Calculated properties

PBE gives ZnCdTi2C2Se2 (Pmm2) (2 + 2 superlattice) a mean distance from Zn to its 2 nearest neighbours of 2.036 Å.